Computed values

crystal & space group & functional & magnetization M [μB/atom] \\
\hline
Co$_{3}$Mn$_{2}$Ge & R-3m, #166 & DFT (r2SCAN) & 2.1 \\
MoLiNaO$_{4}$ & Imma, #74 & DFT (PBEsol) & 0.0 \\
KBiTi2O6 & I4mm & DFT (r2SCAN) & 0.0 \\
Na2AuSb & P63/mmc & r²SCAN+rVV10 & 0.0 \\
TaNbC2 & R-3m & DFT (r2SCAN) & 0.0 \\
Be$_{8}$Ni$_{4}$Sc & I4/mmm, #139 & DFT (r2SCAN) & 0.0 \\
Sn$_{3}$Zr$_{5}$ & P6$_{3}$/mcm, #193 & DFT (r2SCAN) & 0.0 \\
Sn$_{3}$Pt$_{4}$Sb$_{2}$Se$_{3}$ & R3, #146 & DFT (r2SCAN) & 0.0 \\
KSbTe$_{2}$ & C2/c, #15 & r²SCAN+rVV10 & 0.0 \\
Sb$_{3}$AsO$_{6}$ & P2$_{1}$, #4 & r²SCAN+rVV10 & 0.0 \\
SnNi$_{2}$La$_{2}$ & Immm, #71 & DFT (r2SCAN) & 0.0 \\
double perovskite AgRb$_{2}$SbCl$_{6}$ & - & r²SCAN+rVV10 & 0.0 \\
Be$_{5}$Zr & P6/mmm, #191 & DFT (r2SCAN) & 0.0 \\
Ba$_{2}$ThTeO$_{6}$ & #148 & DFT (r2SCAN) & 0.0 \\
Ir$_{3}$Fe & Pm-3m, #221 & DFT (r2SCAN) & 0.0 \\
ZnCsSb & P-6m2, #187 & r²SCAN+rVV10 & 0.0 \\